{"compound": "Ca2P", "space_group": "R-3m", "system": "(10-11) face, 10.6-Å-thick slab", "method": "r²SCAN", "D(E) averaged from about 0.2 eV below to about 0.2 eV above EF [states/eV per atom]": 0.462}
{"compound": "TiTaAl4", "space_group": "P2/m", "system": "(1 0 0) face, 6.0-Å-thick slab", "method": "PBE", "D(E) averaged from about 0.2 eV below to about 0.2 eV above EF [states/eV per atom]": 0.559}
{"compound": "SnCuO2", "space_group": "P4mm", "system": "sheet, 1 layer", "method": "PBE+D3", "D(E) averaged from about 0.2 eV below to about 0.2 eV above EF [states/eV per atom]": 0.225}
{"compound": "TaNb3", "space_group": "Fm-3m", "system": "(1 1 0) face, 9.3-Å-thick slab", "method": "WC", "D(E) averaged from about 0.2 eV below to about 0.2 eV above EF [states/eV per atom]": 1.272}
{"compound": "BaCr2As2", "space_group": "I4/mmm", "system": "(1 0 1) face, 7.8-Å-thick slab", "method": "PBE", "remark": "not the ground state", "D(E) averaged from about 0.2 eV below to about 0.2 eV above EF [states/eV per atom]": 0.623, "spin polarization near the Fermi level [%]": -19.61, "largest single-site spin moment (m_max) [Bohr magnetons]": 3.335}
{"compound": "titanium monosilicide (TiSi)", "system": "slab cut parallel to the (100) plane, t ≈ 10 Å, outermost Si atoms replaced with C", "method": "PBEsol", "D(E) averaged from about 0.2 eV below to about 0.2 eV above EF [states/eV per atom]": 0.509}
{"compound": "Pt3Te2", "space_group": "I4/mmm", "system": "two-dimensional structure, number of layers: 1", "method": "rev-vdW-DF2", "remark": "doubtful", "D(E) averaged from about 0.2 eV below to about 0.2 eV above EF [states/eV per atom]": 0.392}
{"compound": "hcp Sc", "space_group": "P63/mmc", "system": "(10-10) surface, 11.5 Å film", "method": "PBEsol", "D(E) averaged from about 0.2 eV below to about 0.2 eV above EF [states/eV per atom]": 2.004}
{"compound": "HfZrN2", "space_group": "P4/mmm", "method": "PBE", "D(E) averaged from about 0.2 eV below to about 0.2 eV above EF [states/eV per atom]": 0.303, "Fermi-surface average of vF [10⁵ m/s]": 10.27}
{"compound": "B2 AuMg", "space_group": "Pm-3m", "system": "(110) surface, 13.8 Å film", "method": "LDA", "D(E) averaged from about 0.2 eV below to about 0.2 eV above EF [states/eV per atom]": 0.313}
{"compound": "TiNbN2", "space_group": "I41/amd", "system": "(001) surface, 6.4 Å film", "method": "LDA", "D(E) averaged from about 0.2 eV below to about 0.2 eV above EF [states/eV per atom]": 0.529}
{"compound": "ZrTaIr2Si2", "space_group": "Pmn21", "system": "(1 0 0) face, 3.9-Å-thick slab", "method": "LDA", "D(E) averaged from about 0.2 eV below to about 0.2 eV above EF [states/eV per atom]": 0.672}
{"compound": "Fe2CoNi", "space_group": "P4/mmm", "method": "PBE", "D(E) averaged from about 0.2 eV below to about 0.2 eV above EF [states/eV per atom]": 1.187, "Fermi-surface average of vF [10⁵ m/s]": 2.261, "spin polarization near the Fermi level [%]": -76.92, "largest single-site spin moment (m_max) [Bohr magnetons]": 2.691}
{"compound": "gamma titanium aluminide", "method": "WC", "D(E) averaged from about 0.2 eV below to about 0.2 eV above EF [states/eV per atom]": 0.922, "Fermi-surface average of vF [10⁵ m/s]": 3.626}
{"compound": "NbW", "space_group": "Cmmm", "system": "(1 0 0) face, 8.0-Å-thick slab", "method": "WC", "D(E) averaged from about 0.2 eV below to about 0.2 eV above EF [states/eV per atom]": 1.011}
{"compound": "SnSi2Ge3", "space_group": "P3m1", "method": "PBE", "remark": "doubtful", "D(E) averaged from about 0.2 eV below to about 0.2 eV above EF [states/eV per atom]": 0.047}